Simulation summary

Task: estimate the PBEsol result for chalcopyrite zinc tin phosphide [I-42d] (+0.8% biaxial strain in the (100) plane).
Answer: directionally averaged hole effective mass (harmonic mean) 0.134 mₑ, strain energy 0.898 meV atom⁻¹ and direction-averaged in-plane stress σ_ip (positive for tension) 0.844 GPa

Task: estimate the LDA result for a sheet of CuCl (remark: doubtful).
Answer: directionally averaged hole effective mass (harmonic mean) 2.113 mₑ

Task: estimate the LDA result for wurtzite CdS [P63mc].
Answer: directionally averaged hole effective mass (harmonic mean) 0.299 mₑ
When it is measured, the hole mass is 0.8 m_e (density-of-states).

Q: What does PBE give for SrPb2Zr2Nb2O12 [R-3m]?
A: The directionally averaged hole effective mass (harmonic mean) is 1.573 mₑ.

Task: estimate the PBEsol result for tantalum pentoxide [Pbam] (+1.2% shear strain between [100] and [010]) (remark: doubtful).
Answer: directionally averaged hole effective mass (harmonic mean) 5.138 mₑ

Task: estimate the r²SCAN+rVV10 result for ScB2N3 [C2/m] (on the lattice of AlB2N3) (remark: doubtful: the cells may differ in a second way, such as a distortion that only some of them made, so their differences needn't come from the stated change).
Answer: directionally averaged hole effective mass (harmonic mean) 1.887 mₑ

Task: estimate the PBEsol result for SnCO4 [P2] (remark: doubtful).
Answer: directionally averaged hole effective mass (harmonic mean) 8.619 mₑ

Q: What does r2SCAN give for rock-salt RbH [Fm-3m] (+1.5% biaxial strain in the (001) plane)?
A: The directionally averaged hole effective mass (harmonic mean) is 0.959 mₑ.

Task: estimate the r2SCAN result for Hf2ZrTiO8 [Pmm2].
Answer: directionally averaged hole effective mass (harmonic mean) 1.627 mₑ

Task: estimate the PBE result for InAlO3 [R32] (on the lattice of InGaO3) (remark: doubtful).
Answer: directionally averaged hole effective mass (harmonic mean) 1.918 mₑ

Q: What does LDA give for ordered AlP0.75As0.25 [Pm]?
A: The directionally averaged hole effective mass (harmonic mean) is 0.376 mₑ.

Q: What does PBEsol give for TiWO5 [Pm] (at 7.5 GPa)?
A: The directionally averaged hole effective mass (harmonic mean) is 1.847 mₑ.

Task: estimate the PBEsol result for Na2HgSiO4 [C222_1] (remark: doubtful: two programs disagree under PBEsol).
Answer: directionally averaged hole effective mass (harmonic mean) 3.369 mₑ

Q: What does PBEsol give for RbCaI3 [Pnma]?
A: The directionally averaged hole effective mass (harmonic mean) is 0.725 mₑ.

Task: estimate the GLLB-SC result for ordered Sn1.5Si1.5N4 [P-6] (remark: doubtful).
Answer: directionally averaged hole effective mass (harmonic mean) 1.626 mₑ

Task: estimate the WC result for GaAl2As3 [P3m1].
Answer: directionally averaged hole effective mass (harmonic mean) 0.151 mₑ

Q: What does rVV10 give for YGe2SbTe5 [P3m1]?
A: The directionally averaged hole effective mass (harmonic mean) is 0.233 mₑ.

Task: estimate the PBE result for TaNbO5 [P21/m].
Answer: directionally averaged hole effective mass (harmonic mean) 2.083 mₑ

Q: What does LDA give for Pb2ZrSnO6 [P4mm]?
A: The directionally averaged hole effective mass (harmonic mean) is 0.861 mₑ.

Q: What does r²SCAN+rVV10 give for GeSn3Zn2O6 [P4mm]?
A: The directionally averaged hole effective mass (harmonic mean) is 0.834 mₑ.

Task: estimate the rev-vdW-DF2 result for γ-GaSe [R3m] (+1.2% biaxial strain in the (0001) plane).
Answer: directionally averaged hole effective mass (harmonic mean) 0.132 mₑ, strain energy 2.108 meV atom⁻¹ and direction-averaged in-plane stress σ_ip (positive for tension) 1.215 GPa
Experiment gives GaSe (phase not stated) a hole mass of 0.5 m_e (density-of-states, approximate value, p-type, Hall constant).

Task: estimate the vdW-DF-C09 result for Ba2SrTi3O9 [Cmmm] (+2% biaxial strain in the (001) plane).
Answer: directionally averaged hole effective mass (harmonic mean) 1.150 mₑ

Task: estimate the PBE result for ordered W0.5Mo0.5O3 [P2_1/m] (-3% uniaxial strain along [001]).
Answer: directionally averaged hole effective mass (harmonic mean) 1.738 mₑ

Task: estimate the AM05 result for Y2GaInN4 [I-4m2].
Answer: directionally averaged hole effective mass (harmonic mean) 0.850 mₑ